Simulation summary

According to r2SCAN + spin-orbit coupling, LaAg(CO3)2 [C2/c] has a spin splitting of the valence band of 0.00 meV, a k-linear spin-splitting coefficient of the valence band of 0.00 eV Å, a CB spin splitting of 0.00 meV and a spin-splitting strength α in the conduction band of 0.00 eV Å.
According to r2SCAN + spin-orbit coupling, monoclinic LaAc$_{2}$NpO$_{8}$ [P2/m, monoclinic] has a spin splitting of the valence band of 0.00 meV, a k-linear spin-splitting coefficient of the valence band of 0.00 eV Å, a CB spin splitting of 0.00 meV and a spin-splitting strength α in the conduction band of 0.00 eV Å.
At the r2SCAN + spin-orbit coupling level, tetragonal BST 50/50 [I4mm, tetragonal] shows a spin splitting of the valence band of 0.00 meV and a CB spin splitting of 0.00 meV.
At the r2SCAN + spin-orbit coupling level, Cs2TlHCl6 [I4mm] shows a spin splitting of the valence band of 25 meV and a CB spin splitting of 0.00 meV.
According to r2SCAN + spin-orbit coupling, tetragonal Ag$_{15}$Nb$_{2}$V$_{3}$S$_{20}$ [P$\bar{4}$2m, tetragonal] has a spin splitting of the valence band of 0.00 meV and a CB spin splitting of 0.00 meV.
At the r2SCAN + spin-orbit coupling level, monoclinic C$_{16}$H$_{12}$CdN$_{6}$O$_{4}$ [C2/c, monoclinic] shows a spin splitting of the valence band of 0.00 meV, a k-linear spin-splitting coefficient of the valence band of 0.00 eV Å, a CB spin splitting of 0.00 meV and a spin-splitting strength α in the conduction band of 0.00 eV Å.
At the r2SCAN + spin-orbit coupling level, cubic Bi$_{5}$CuS$_{8}$ [F$\bar{4}$3m, cubic] shows a spin splitting of the valence band of 8 meV, a CB spin splitting of 300 meV and a spin-splitting strength α in the conduction band of 1.7 eV Å.
According to r2SCAN + spin-orbit coupling, monoclinic BiCdI [P2$_{1}$/m, monoclinic] has a spin splitting of the valence band of 0.00 meV, a k-linear spin-splitting coefficient of the valence band of 0.00 eV Å, a CB spin splitting of 0.00 meV and a spin-splitting strength α in the conduction band of 0.00 eV Å.